Simulation summary

According to GGA-PBEsol, titanium niobium oxide (TiNbO₄) [No. 65] has a magnetization M of 0.05 μB/atom.
According to GGA-PBEsol, the (11-20) surface of MgZnO2 [R3m] (9.7 Å film) has a mean nearest-neighbour distance of 1.926 angstrom, a film thickness measured between the outermost atomic centers of 8.103 angstrom and a minimum nearest-neighbour distance of 1.848 angstrom.
At the HSE level, a Ga₂In₃P₂As₃(112̄0) slab [No. 160] (4.1 Å film) shows an electron affinity of 3.39 eV.
At the GGA-PBE level, the (010) surface of IrNiSi2 [Pmc21] (17.9 Å film) shows a density of states within about 0.2 eV of the Fermi energy of 0.323 states/eV per atom.
According to SCAN, the (010) surface of Ga3P2As [Imm2] (11.8 Å film) (remark: doubtful: it includes the strain energy of another functional's geometry) has a surface energy γ of 0.90 J/m^2.
According to GGA-PBE, TaTi₃ intermetallic [No. 225] (remark: doubtful: the cell and its end members may not have kept one structure) has a ΔH_mix from the Im3̄m end members Ta and Ti of 13.20 meV atom⁻¹.
According to GFN1-xTB (tight binding), SnGe₃Si₈ [No. 5] has a Voigt–Reuss–Hill shear modulus of 39.16 GPa, a modulus of elasticity (Hill average) of 101.0 GPa, a highest zone-center phonon frequency of the computed cell of 446.6 cm⁻¹, a ΔE_mix vs. I4̄m2 GeSi₂ and I4̄m2 SnSi₂ of -51.52 meV atom⁻¹, a Voigt-Reuss-Hill Poisson ratio ν_VRH of 0.290 and a calculated Vickers hardness (empirical relation) of 5.913 GPa.
At the GGA-PBEsol level, a neutral titanium vacancy in hafnium titanium nitride (HfTiN₂) [No. 59] (32-atom cell) shows an average outward breathing displacement of the defect's nearest neighbours of 0.056 angstrom and a largest host-atom relaxation distance of 0.105 angstrom.
According to LDA (VWN), FeB-type titanium monosilicide [No. 62] has a density of states within about 0.2 eV of the Fermi energy of 0.304 states/eV per atom.
At the HSE06@PBE level, a two-dimensional crystal of Bi₂Te₃ (bismuth(III) telluride) [No. 166] (2 layers) shows an electron affinity of 4.21 eV. In experiments on Bi2Te3 (R-3m), the electron affinity is 5.2 eV.
At the GGA-PBE level, sodium lithium rhodium oxide (Na₂LiRh₃O₆) [No. 12] shows a calculated lowest direct bandgap of 1.359 eV.
At the DFT-LDA level, a Ti₃CN₂(001) slab [No. 139] (12.7 Å film) shows a vacuum work function of 3.42 eV.